r2SCAN+D3(BJ) predicts that TaMo3S5Te3 (P3m1, #156) has a theoretical E_g of 0.00 eV.
rev-vdW-DF2 gives SnGeSSe (Pm, #6) (+1.5% shear strain between [100] and [001]) a theoretical E_g of 0.33 eV.
rSCAN predicts that ZrMoCN (R3m, #160) (at 3 GPa) has a theoretical E_g of 0.00 eV.
r2SCAN+rVV10 gives Pt3TeS3Se2 (P3m1, #156) (-3% biaxial strain in the (0001) plane) a theoretical E_g of 0.00 eV.
HSE06 predicts that BeCu2SnSe4 (Ama2, #40) has a theoretical E_g of 0.00 eV.
HSE06 predicts that FeNb2Se6 (C2/m, #12) has a theoretical E_g of 0.00 eV.
HSE06 predicts that Au2CuIn4 (R-3m) has a theoretical E_g of 0.00 eV.
r2SCANh predicts that Ag3ZrF7 (R3m, #160) has a theoretical E_g of 2.80 eV.